Task: estimate the DFT-r2SCAN result for triclinic Tm<sub>4</sub>B<sub>3</sub>C<sub>4</sub> in P-1.
Answer: width of the hyperbolic range of photon energy 0.28 eV, chroma C* 2, lightness L* 62, redness a* -1, yellowness b* 2 and least plasma energy over polarisations 1.94 eV

Q: What does DFT-r2SCAN give for tetragonal tantalum boride Ta<sub>2</sub>B in I4/mcm?
A: The width of the hyperbolic range of photon energy is 0.00 eV, the chroma C* is 2, the lightness L* is 76, the redness a* is 1, the yellowness b* is -1 and the least plasma energy over polarisations is 3.72 eV.

Task: estimate the DFT-r2SCAN result for tetragonal intermetallic Tc<sub>2</sub>Al in I4/mmm.
Answer: width of the hyperbolic range of photon energy 0.00 eV, chroma C* 9, lightness L* 79, redness a* 4, yellowness b* -8 and least plasma energy over polarisations 4.37 eV

Task: estimate the r2SCAN+rVV10 result for Ta2Te in P4/nmm.
Answer: width of the hyperbolic range of photon energy 0.00 eV, chroma C* 5, lightness L* 76, redness a* 2, yellowness b* 5 and least plasma energy over polarisations 1.69 eV

Task: estimate the DFT-r2SCAN result for orthorhombic intermetallic SrMgSn in Pnma.
Answer: width of the hyperbolic range of photon energy 0.00 eV, chroma C* 2, lightness L* 79, redness a* -2, yellowness b* 0.0 and share of sunlight that a flat surface absorbs 50 %

Q: What does DFT-r2SCAN give for Fe2Co3Al in Cmmm?
A: The width of the hyperbolic range of photon energy is 0.00 eV, the chroma C* is 2, the lightness L* is 79, the redness a* is -2, the yellowness b* is 1 and the least plasma energy over polarisations is 5.40 eV.

Q: What does DFT-r2SCAN give for tetragonal dysprosium scandium antimonide DyScSb in P4/nmm?
A: The width of the hyperbolic range of photon energy is 0.00 eV, the chroma C* is 4, the lightness L* is 67, the redness a* is 4, the yellowness b* is -1 and the least plasma energy over polarisations is 1.70 eV.

Task: estimate the DFT-r2SCAN result for La2Co2Cl in P-6m2.
Answer: width of the hyperbolic range of photon energy 0.00 eV, chroma C* 5, lightness L* 73.9, redness a* -3, yellowness b* 4 and least plasma energy over polarisations 1.12 eV

Task: estimate the DFT-r2SCAN result for orthorhombic TmCo2Ga3 in Cmcm.
Answer: width of the hyperbolic range of photon energy 0.00 eV, chroma C* 4, lightness L* 74, redness a* 1, yellowness b* 4 and least plasma energy over polarisations 2.78 eV

Q: What does r2SCAN+rVV10 give for hexagonal nickel bismuth telluride Ni<sub>2</sub>BiTe in P-6m2?
A: The width of the hyperbolic range of photon energy is 0.00 eV, the chroma C* is 11, the lightness L* is 80, the redness a* is 5, the yellowness b* is 10 and the least plasma energy over polarisations is 4.66 eV.

Task: estimate the DFT-r2SCAN result for LaPdSn in P-62m.
Answer: width of the hyperbolic range of photon energy 0.00 eV, chroma C* 4, lightness L* 77, redness a* 1, yellowness b* 3 and least plasma energy over polarisations 1.67 eV

Q: What does DFT-r2SCAN give for orthorhombic TiAsTe in Immm?
A: The width of the hyperbolic range of photon energy is 0.00 eV, the chroma C* is 4, the lightness L* is 75.5, the redness a* is 2, the yellowness b* is -3 and the least plasma energy over polarisations is 1.18 eV.

Task: estimate the DFT-r2SCAN result for rhombohedral Sc<sub>2</sub>SbTe in R-3m.
Answer: width of the hyperbolic range of photon energy 0.00 eV, chroma C* 2, lightness L* 65, redness a* -2, yellowness b* -1 and least plasma energy over polarisations 3.77 eV

Task: estimate the r2SCAN+rVV10 result for rhombohedral lanthanum iridium selenide La<sub>4</sub>IrSe<sub>3</sub> in R-3m.
Answer: width of the hyperbolic range of photon energy 0.00 eV, chroma C* 12, lightness L* 55, redness a* -6, yellowness b* -10 and least plasma energy over polarisations 2.99 eV

Task: estimate the DFT-r2SCAN result for SrInBi2 in P4/mmm.
Answer: width of the hyperbolic range of photon energy 0.00 eV, chroma C* 2, lightness L* 88, redness a* 1, yellowness b* 2 and least plasma energy over polarisations 4.20 eV

Task: estimate the DFT-r2SCAN result for A15 Nb<sub>3</sub>Sn.
Answer: width of the hyperbolic range of photon energy 0.00 eV, chroma C* 3, lightness L* 79, redness a* 3, yellowness b* 1 and least plasma energy over polarisations 3.61 eV